[LAK + Boltzmann transport with a constant mean free path] Li3Tl in Fm-3m, r2SCAN structure (remark: the same calculation in r2SCAN missed its lab check): ordinary Hall coefficient R_0 in the weak-field limit at 295 K (negative for electron-like carriers) = 0.623 ×10⁻¹⁰ m³/C